Simulation summary

CaBi$_3$Ge$_3$Sb$_5$O$_{24}$ (No. 143) by HSE06 hybrid DFT → theoretical band gap 3.42 eV
CuAl$_2$Si$_2$As$_5$ (310) (No. 1) by r2SCAN meta-GGA (remark: may be polar) → surface energy 0.86 J/m2